First-principles data

Within MS0, ScCo4Sn2Ge4 [I-42m] (remark: doubtful: it includes the strain energy of another functional's geometry) is found to have an E_f of -0.3 eV/atom.
Within PBEsol, Al8PNAs2Bi2Sb2 [Pm] is found to have an E_f of -0.1 eV/atom.
Within r2SCAN, Zr3SnN [Cmcm] is found to have an E_f of -1.2 eV/atom.
NaBaSrO6At [F-43m] was studied in HSE06, where its E_f equals -1.7 eV/atom.
Ge3Sn4Si [I-42m] was studied in SevenNet-l3i5 (machine-learned potential), where its E_f equals 0.0 eV/atom.
TaTi2C3 [P-3m1] was studied in optB88-vdW (remark: doubtful: it includes the strain energy of another functional's geometry), where its E_f equals -1.0 eV/atom.
Sr3Zr2PbO9 [P-3m1] was studied in PBEsol, where its E_f equals -2.8 eV/atom.
Within BEEF-vdW, In2Au2Sn [P2_1/m] (remark: doubtful: it includes the strain energy of another functional's geometry) is found to have an E_f of -0.1 eV/atom.
Hf5SSe9 [Cm] was studied in rev-vdW-DF2, where its E_f equals -1.4 eV/atom.
Y8Si3Ge5O28 [P1] was studied in HSE06, where its E_f equals -3.0 eV/atom.
Within r²SCAN+SOC, Cd3HgSe4 [Pmn2_1] (remark: doubtful: it includes the strain energy of another functional's geometry) is found to have an E_f of -0.6 eV/atom.
Within r2SCAN, La8As5S3 [R-3m] is found to have an E_f of -2.1 eV/atom.
FrCs2NbO4 [I-42m] was studied in PBEsol, where its E_f equals -2.2 eV/atom.
Na2CdSiSeS3 [Cm] was studied in PET-OMAD-S (machine-learned potential), where its E_f equals -0.9 eV/atom.
C40 titanium disilicide [P6_222] was studied in vdW-DF2 (remark: doubtful: it includes the strain energy of another functional's geometry), where its E_f equals -0.1 eV/atom. As measured, TiSi2 (orthorhombic, Fddd) has a formation enthalpy of -42.9 kcal/mol.
Within vdW-DF3-opt1, CaScCu2Ge2 [P-3m1] (remark: doubtful: it includes the strain energy of another functional's geometry) is found to have an E_f of -0.6 eV/atom.